Q: What does RPBE//rev-vdW-DF2 give for the bond-breaking step MoOCl4* → MoCl4* + O* on zinc-precovered molybdenum (110), 14.3 Zn nm⁻² (slab cell with a surface area of 1.12 nm²) (remark: only an estimate, as no saddle converged; it binds differently on the clean surface)?
A: The ETS(covered) − ETS(clean), both relative to the gas phase is 4.51 eV.

Q: What does LC-ωPBE-D3(BJ)/SMD//B3LYP-D4 give for the aqueous cleavage of the Ge-O bond of GeH2(GeH3)-OH (a cluster model of germanium) by acid hydrolysis with H3O⁺ (microsolvated by 3 extra waters, 1 mol/L etchant, associative route) (remark: this method missed its lab check)?
A: The ΔG of the reactant complex vs. separated reactants (25 °C) is 16.4 kJ mol⁻¹, the ΔG(separated reactants → intermediate adduct) at 25 °C is 24.0 kJ mol⁻¹ and the Gibbs free energy of the product complex relative to the separated reactants at 25 °C is 20.6 kJ mol⁻¹.

Task: estimate the HSE06 (relaxed in HSE06) result for interstitial H in a-InGaZnO4 at a reduced density of 4.75 g/cm³ (168-atom supercell, sample 8, EF at the CBM, referenced to ½H2) (remark: a learned potential made the glass; the activation energy is too high, to judge by measurements).
Answer: formation plus migration energy for long-range diffusion, from the lowest-energy site, charge state +1 0.51 eV

Q: What does r²SCAN molecular dynamics give for one impact of a neutral 50 eV Ar atom on bare MgO(100) (incident along the normal, aimed at a point 0.1 Å from the middle of the widest gap between the top atoms, on a line that passes 1.40 Å from O at the top and 1.45 Å from Mg at the top, slab at 0 K) (remark: the total energy wasn't well conserved; one trajectory, not a mean)?
A: The energy of the most energetic Mg recoil in the target is 6.00 eV and the energy of the most energetic O recoil in the target is 6.07 eV.

Task: estimate the PBEsol on HSE06 geometries result for a vacancy–Ca defect pair (V_N–Ca_Al) in wurtzite AlN in P6_3mc (charge +1, spin 1/2, about Cs symmetry, nucleus: N with 4 Al at 1.82 to 1.90 Å, 1.82 Å from the atom with the most spin, mean of 2 alike).
Answer: isotropic part of the nitrogen-14 hyperfine tensor 5.78 MHz, nitrogen-14 anisotropic hyperfine parameter (A∥ − a)/2 1.61 MHz, ¹⁴N quadrupole coupling constant e²qQ/h 0.17 MHz and Voronoi atomic spin population ρ 0.033 electrons

Q: What does rev-vdW-DF2//r²SCAN+rVV10 give for the etch step (*Si)2(*SiH)SiH + F2(g) → (*Si)(*SiH)SiHF + *SiF (F2 breaking the Si-Si back bond; doped with As; As in place of a subsurface Si, two bonds from the site) on Si(100)-(2×1):H with one H per dimer atom (A_cell = 1.18 nm²) (remark: not checked against measurements; a state is metallic, and so sensitive to the k-mesh; for very heavy doping, and the dopant's effect is uncertain by about 0.1 eV)?
A: The product energy relative to the separated reactants is -6.47 eV.

Task: estimate the r²SCAN result for an O atom (bonded to 3 In; 2.83 Å from the defect) at an O vacancy (charge +2; the missing O was bonded to 2 In and 1 Ga; nearest metals In at 2.5 Å, Ga at 2.6 Å, In at 2.6 Å, In at 3.2 Å and In at 3.5 Å) in amorphous In-Ga-Zn-O (In:Ga:Zn = 4:1:1) (remark: such values missed their lab check; a learned potential made the glass).
Answer: ¹⁷O quadrupole coupling constant (C_Q) 4.71 MHz and quadrupole asymmetry parameter η 0.63

Task: estimate the HSE06 ΔSCF on r²SCAN+rVV10 geometries result for a surface Si atom (bonded to Si and 3 Ge, and to N of the adsorbate; 2.8 Å below the adsorbate-free surface's top heavy atom) beside intact adsorbed NH3 on Cl-terminated Si0.5Ge0.5(100)-(2×1) (one Cl per dimer atom) (areal coverage of 0.82 per square nanometer) (remark: one random arrangement of the alloy).
Answer: BE(Si 2p3/2) relative to E_vac of the surface prior to adsorption (single-line experimental calibration) 106.04 eV and silicon 2p3/2 core-electron binding energy shift (ΔCEBE) from the same level in the substrate 0.61 eV

Q: What does r²SCAN+rVV10 give for a surface O atom (bonded to 4 Zn; 1.7 Å below the adsorbate-free surface's top heavy atom) beside reacted hexafluoroacetylacetone (enol) (split into C5HF6O2 (on Zn) and H (on O)) on fluorinated wurtzite ZnO(10-10), with 11.9 F per nm² (coverage 0.75 per nm²) (remark: the surface is metastable, as it has a lower form; other products may be lower)?
A: The distance from O to its nearest bonded Zn neighbour is 1.88 Å and the longest O–Zn bond is 2.12 Å.

Task: estimate the ωB97M-V/SMD//B3LYP-D4 result for Ga–O bond cleavage in the Ga silicate cluster model [Ga(OH)3-OSi(OH)3]⁻ by OH⁻ in aqueous solution (microsolvated by 3 additional H2O, c(etchant) = 1 mol/L, bond hydrolysis) (remark: this method missed its lab check; continuum solvation is poor at so high a charge; the metal has fewer neighbors than in many solids, so may react far more easily than its film; the metal may hold too few waters; ωB97M-V's barriers on metals are below measured ones; forms with a further bridge, which can be much lower, were left out).
Answer: largest free energy barrier at 25 °C measured from the reactants or any preceding minimum 29.3 kJ mol⁻¹ and per-bond log10 TST rate (rate in s⁻¹) for 1 M etchant at T = 25 °C 7.7

Q: What does harmonic transition-state theory on r²SCAN+rVV10//rev-vdW-DF2 give for the reaction Rh(C2H4)2(Cp)* → Rh(cyclo[CCHCHCHCH])(C2H4)2* + H* on Rh(211) (remark: the same calculation in rev-vdW-DF2 missed its lab check on barriers; an adsorbate's ring lies on the surface, and has nearly left its metal; the barrier may be far too high, as the path may not begin at the reactant's lowest pose; only an estimate, as no saddle converged; the slab's lower magnetic state isn't used)?
A: The log10(kf/s⁻¹) at 200 °C is 10.6, the log10(kf/s⁻¹) at 300 °C is 11.2, the log10(kf/s⁻¹) at 400 °C is 11.6 and the 300 °C reverse rate constant per site at unit coverages, log10(k/s⁻¹) is -4.2.

Q: What does r²SCAN+rVV10//rev-vdW-DF2 give for the reaction Ni(EtCp)2* → Ni(EtCp)* + (EtCp)* on Al/Ni-terminated NiAl(110) precovered with 1.8 CH3CH(CH2)CH3 per nm² (slab cell with a surface area of 1.64 nm²) (remark: the same calculation in rev-vdW-DF2 missed its lab check on clean surfaces' barriers; DFT didn't follow the whole path; it binds differently on the clean surface; the clean surface's value is doubtful)?
A: The ETS(covered) − ETS(clean), both relative to the gas phase is 0.21 eV.

Task: estimate the r²SCAN result for V_O near the amorphous-Al2O3/ZnO(11-20) interface (z = 2.3 Å into a-Al2O3 (z = 0 at interface 2), bonding neighbors: 3 Al) (remark: one site in one model; shallow levels aren't counted; a nearby site is lower; a lower state of another sort isn't counted; a lower structure may be missing).
Answer: equilibrium charge state with EF = E_VBM of ZnO 2 e and thermodynamically stable charge state at EF = E_CBM in ZnO 1 e

Q: What does DD-PBE0 on HSE06 geometries give for C on O's site next to La on Hf's site in HfO2 in Pca21 (charge 0, spin 1/2, on the O site with 4 Hf at a mean 2.18 Å, about C1 symmetry, nucleus: C with 1 O at 1.41 Å, 3 Hf at 2.14 to 2.57 Å and 1 La at 2.58 Å, part of the defect and with the most spin) (remark: the electron may be partly the host's own)?
A: The isotropic HFCC for ¹³C is 36.2 MHz, the anisotropic ¹³C HFC A_aniso (A∥ = A_iso + 2A_aniso) is 56.1 MHz and the Voronoi atomic spin population ρ is 0.595 electrons.

Q: What does PW6B95-D3(BJ)//ωB97X-D3(BJ) give for the homogeneous gas-phase protolytic reaction between WO(NH2)3Cl and NH3 producing WO(NH2)4 and HCl (remark: the same calculation in ωB97M-V missed its lab check on activation energies; the saddle lies below the separated products)?
A: The H(TS) − H(separated reactants) at 298 K on the singlet (S = 0) surface is 66.1 kJ mol⁻¹.

Q: What does r²SCAN give for an In atom (bonded to 5 O; 3.66 Å from the defect) at an O vacancy (charge +2; the missing O was bonded to 2 In and 2 Zn; nearest metals Zn at 2.2 Å, In at 2.5 Å, Zn at 2.6 Å, In at 2.7 Å and Zn at 3.6 Å) in amorphous In-Ga-Zn oxide (In:Ga:Zn = 3:1:1) (remark: not checked against measurements; a learned potential made the glass; without the cell's charged background, about 0.2 eV higher per unit of positive charge; with the core hole its sign may differ)?
A: The In 1s BE shift (initial state only) vs. mean In BE of the defect-free film is 0.13 eV and the initial-state contribution to the In 1s binding energy shift, referenced to the same atom with no defect present is 0.12 eV.